Simulation summary

Ti5Nb (Cm) was studied in PBE, where its atomic volume equals 17.5 Å3/atom.

Within PBE, the Br_S defect (site 2 of 2) in KS (dipotassium disulfide) (P-62m) (5.56% Br doping) is found to have an a-axis length of 8.512 Å, a c lattice constant of 6.098 Å, a ⟨dNN⟩ at the dopant site of 3.188 Å and a per-atom volume change ΔV/V0 of 2.106 %.

Vanadium substituting for silicon (site 1 of 2) in HfZrSi2O8 (Cm) (1 out of 6) was studied in PBEsol, where its net magnetic moment of the simulation cell (spin only) equals 1 Bohr magnetons.

Within PBEsol, Sc2AlN3 (Immm) is found to have an atomic volume of 10.3 Å3/atom.

The (0 0 1) face of orthorhombic barium iodide (Pnma) (thickness t = 21.1 Å) was studied in PBEsol, where its mean nearest-neighbour distance equals 3.448 Å, its vertical distance between the film's topmost and bottommost nuclei equals 19.75 Å and its smallest interatomic separation equals 3.387 Å.

The (11-20) face of In3NAsSb (P3m1) (thickness t = 8.3 Å) was studied in PBEsol, where its theoretical energy band gap equals 0.31 eV.

Within vdW-DF-cx, the (11-20) face of Li2NbBiO6 (R-3) (thickness t = 7.8 Å) is found to have a conduction band minimum below the vacuum level of 6.02 eV.

CoNi2Si6 (Immm) was studied in r2SCAN, where its atomic volume equals 12.7 Å3/atom.

The C_N defect in willemite-II silicon nitride (1 out of 16) was studied in mBJ, where its net magnetic moment of the simulation cell (spin only) equals 1 Bohr magnetons and its largest local magnetic moment (spin contribution) equals 0.410 Bohr magnetons.

Within PBEsol, the N_i (q = 0) defect in Ga2NP (P3m1) (supercell size: 36 atoms, reference: pure elements) is found to have an energy of formation of 1.88 eV.

Within rev-vdW-DF2, a neutral W-on-Se antisite (site 3 of 3) in WMoSe3Te (P3m1) (24-atom cell, from the pure elements) is found to have an energy of formation of 5.63 eV.

The (100) surface of Cd5S4Se (Imm2) (6.2 Å film) was studied in HSE06@PBE, where its conduction band minimum below the vacuum level equals 3.92 eV.

Within PBEsol, the Fe_Ga defect (site 1 of 3) in Ga3AlAs4 (Pm) (1 out of 12) is found to have an a-axis length of 6.600 Å, a b-axis lattice constant of 4.005 Å, a c lattice constant of 6.932 Å, an average distance from the dopant site to its 4 nearest neighbors of 2.394 Å and a per-atom volume change ΔV/V0 of -0.426 %.

The (11-20) face of Sn2CSi (P3m1) (thickness t = 5.9 Å) was studied in PBE, where its electronic density of states near the Fermi level (within about 0.2 eV) equals 0.542 states/eV per atom.

Bi4SSeTe4 (C2/m) was studied in PET-OMAD-S+D3(BJ) (machine-learned potential) (remark: without LO-TO splitting), where its maximum zone-center phonon frequency (no LO-TO splitting) equals 187 1/cm.

The (0001) face of hcp gold (thickness t = 12.0 Å) was studied in PBEsol, where its mean nearest-neighbour distance equals 2.865 Å, its vertical distance between the film's topmost and bottommost nuclei equals 9.598 Å and its smallest interatomic separation equals 2.865 Å.